{"formula": "W growth on W(110) by thermal ALD, half-cycle A: W(CO)₆, half-cycle B: CH₃CH(CH₃)OH", "case": "doses: 10 Pa for 2 s then 100 Pa for 10 s, with 5 s purges", "xc": "a mean-field microkinetic model on rev-vdW-DF2 (worse than guessing on published processes)", "remark": "this model missed its lab check; the model has no sink for the precursor's carbon, so any that stays limits growth; no growth of W, with solid C favoured; that may be false, as this functional puts deposition too far uphill", "net W loading per cycle at T = 100 °C [atoms/nm²]": 0.00, "net W loading per cycle at T = 300 °C [atoms/nm²]": 0.00, "net W loading per cycle at T = 400 °C [atoms/nm²]": 0.00}